First-principles data

r²SCAN gives Y_Hf in hafnon (HfSiO4) (q = -1) a Bader charge of O (mean over 4 atoms 2.2 Å from the defect's centre) of -1.51 e, a Bader charge of O (mean over 4 atoms 2.4 Å from the defect's centre) of -1.50 e, a Bader charge of Si (mean over 2 atoms 3.0 Å from the defect's centre) of 3.19 e, a Bader charge of Hf (mean over 4 atoms 3.6 Å from the defect's centre) of 2.73 e and a Bader charge of Si (one atom 3.7 Å from the defect's centre) of 3.19 e.
RPBE predicts that Si migration by the vacancy mechanism in Mo in Im-3m (path: the lowest for long-range travel, on Mo's site, paired with a vacancy of Mo) (remark: a rival form or path lies close; the same calculation in PBEsol missed its lab check) has a lowest principal value of the saddle's elastic dipole less the ground state's orientation average (positive if it expands the crystal) of -4.2 eV, a middle principal value of the saddle's elastic dipole less the ground state's orientation average (positive if it expands the crystal) of 0.9 eV and a highest principal value of the saddle's elastic dipole less the ground state's orientation average (positive if it expands the crystal) of 2.8 eV.
r2SCAN+rVV10 gives H2S on bare (11-20)-oriented 4H-SiC (coverage 0.93 × 10¹⁴ cm⁻², molecular state) (remark: at best metastable, as a reacted form is lower in r2SCAN+rVV10) a shortest bond from adsorbate S to surface Si of 2.37 Å and a largest change in S-H bond length on adsorption of 0.017 Å.
r2SCAN-D4//ωB97X-D3(BJ) predicts that the splitting of a free SiH2FI molecule into neutral SiHFI and H fragments (remark: not checked against measurements) has a bond dissociation energy at 0 K of 3.66 eV.
vdW-DF2 gives AlMe3 adsorbed on bare RuAl(110) (coverage 1.00 per nm², intact) a shortest bond from adsorbate Al to surface Ru of 2.66 Å.
HSE predicts that the V_O–V_O center in ordered Hf0.5Zr0.5O2 in Pc (atomically ordered alloy, global-minimum geometry for each charge state q) (remark: the supercell may bias an open shell's anisotropy; not checked against measurements) has a change in formation energy at a hydrostatic volume change of -1.5% (charge +1, Fermi level at the valence band top) of -70 meV, a change in formation energy at a hydrostatic volume change of +1.5% (charge +1, Fermi level at the valence band top) of 54 meV, a change in formation energy at -2% biaxial strain in the (001) plane (charge +1, Fermi level at the valence band top) of -157 meV, a change in formation energy at -1% strain under uniaxial stress along [100] (charge +1, Fermi level at the valence band top) of -2 meV and a change in formation energy at +1% strain under uniaxial stress along [100] (charge +1, Fermi level at the valence band top) of -5 meV.
ωB97M-V//ωB97X-D3(BJ) predicts that the gas-phase dissociative ionization e⁻ + HfBr(NMe2) → HfBr⁺ + NMe2 + 2 e⁻ (remark: not checked against measurements; the spin-orbit correction may lower a closed shell slightly too much; spin-contaminated) has a thermochemical threshold energy at 0 K of 10.99 eV.
HSE predicts that Zn_Si in low quartz (SiO2) (charge -1, spin 1/2, about C2 symmetry, nucleus: O with 2 Si at 1.60 to 1.62 Å, 2.59 Å from the atom with the most spin, mean of 2 alike) has a principal ¹⁷O hyperfine value (smallest in size) of -3.51 MHz, a principal ¹⁷O hyperfine value (middle in size) of -3.59 MHz, a principal ¹⁷O hyperfine value (largest in size) of -9.22 MHz and a core-polarization part of the isotropic ¹⁷O hyperfine coupling of 1.41 MHz.